First-principles data

[RPA@PBEsol//r²SCAN+rVV10] H2O adsorbed on α-cristobalite SiO2(101) with 2.4 OSiMe3 and 2.4 OH per nm², coverage 0.61 per nm², intact (remark: not checked against measurements; one of several forms of this termination): adsorption energy (negative if bound) = -0.60 eV
[ωB97M-V//ωB97X-D3(BJ)] gaseous Cr(O)Me2, name: dimethyloxochromium (remark: not checked against measurements): adiabatic electron affinity = 1.69 eV
[PBE0-D3(BJ)//ωB97X-D3(BJ)] reaction Ir(SiH3)(g) → Ir(g) + SiH3(g) (remark: not checked against measurements): bond dissociation energy at 0 K = 3.02 eV
[r²SCAN + T-matrix and Boltzmann transport] cassiterite (tin dioxide), Na_Sn center, charge -3, no free-carrier scattering, 1e20 defects/cm³, averaged over directions (remark: this method missed its lab check on dopants that give free carriers; the defect's scattering is probably a little low; the change in the bonds probably reaches beyond the atoms calculated): lattice thermal conductivity at 300 K (free paths limited by boundaries to 20 nm) = 9.41 W/(m K), lattice thermal conductivity at 300 K (free paths limited by boundaries to 100 nm) = 16.4 W/(m K), lattice thermal conductivity at 300 K (free paths limited by boundaries to 1000 nm) = 25.4 W/(m K)
[HSE06 + transition-state theory with a kT/h prefactor] Si4O5N2 on (001)-oriented Si, Si dangling bond (backed by three Si, a model of the Pb1 centre) near the interface, 1.0 Å into the Si from interface 2, total charge -1, reaction: Si-H + H in a bond of the channel → bare Si + H2 (remark: one path at one site in one model; the bonds that change differ from those named; this method missed its lab check): log10 of the zero-point-corrected forward rate per second (at 125 °C) = -3.4, log10 of the zero-point-corrected forward rate per second (at 400 °C) = 3.5, log10 of the zero-point-corrected reverse rate per second (at 125 °C) = 7.4, log10 of the zero-point-corrected reverse rate per second (at 400 °C) = 9.9
[transition-state theory on rev-vdW-DF2//r²SCAN+rVV10] amorphous Al2O3 with 7.2 OH per nm², reaction O-H* + AlMe2(OiPr) → O-AlMe(OiPr)* + CH4 (AlMe2(OiPr) = isopropoxodimethylaluminium) at a full inhibitor layer of aniline (bound by aniline + OH* → C6H6N* + H2O; 4.5 per nm²), 1.11 nm² cell, gas at 10 Pa (remark: not checked against measurements; one patch of a glass that a learned potential made; the slab has a lower form; with estimated vibrations): Arrhenius activation energy of the reaction from the adsorbed state (250 °C) = 1.38 eV, log10 of the rate constant of the reaction from the adsorbed state in s⁻¹ (250 °C) = -4.9, log10 of the reaction probability per collision (250 °C) = -19.1
[HSE06 hybrid DFT] diamond cubic silicon, H_i–Au_Si complex, charge +1, spin 1/2, about C1 symmetry, nucleus: Si with 3 Si at 2.33 to 2.36 Å and 1 Au at 2.49 Å, with the most spin (remark: the isotropic part lacks core polarization): principal ²⁹Si hyperfine value (smallest in size) = -68.9 MHz, principal ²⁹Si hyperfine value (middle in size) = -69.2 MHz, principal ²⁹Si hyperfine value (largest in size) = -170 MHz
[scalar-relativistic r²SCAN] isolated neutral Na–W atom pair, lowest electronic state found, relative to the separate atoms (remark: not checked against measurements; lacks spin-orbit coupling, which matters here): interaction energy (1.5 Å apart) = 13.22 eV, interaction energy (1.6 Å apart) = 9.157 eV, interaction energy (1.8 Å apart) = 4.320 eV, interaction energy (2 Å apart) = 1.846 eV, interaction energy (2.2 Å apart) = 0.490 eV, interaction energy (2.4 Å apart) = -0.258 eV